Simulation summary

Crystal; Space group; Method; Remark; Magnetic moment [μB/atom]
CsAg2VSeS3; Ama2, no. 40; r2SCAN+rVV10; -; 0.0
Ni3CdInS2; R-3m, no. 166; r2SCANh; -; 0.0
BaCuGeO; P4/nmm, no. 129; r2SCAN+rVV10; the magnetic order is undecided; 0.1
Cu4Zn2InO8; I4/mmm; r2SCAN; -; 0.0